DFT results

* gaseous As(NEtMe)2(OH), name: bis(ethylmethylamino)(hydroxy)arsine: ωB97M-V//ωB97X-D3(BJ) weight of N-centered 2p orbitals in the vertical-ionization hole orbital 63 %, weight of H-centered 1s orbitals in the vertical-ionization hole orbital 13 %, weight of As-centered 4p orbitals in the vertical-ionization hole orbital 11 %, weight of C-centered 2p orbitals in the vertical-ionization hole orbital 5 %, weight of As-centered 4s orbitals in the vertical-ionization hole orbital 4 %, √⟨r²⟩ of the orbital emptied upon vertical ionization 1.9 angstrom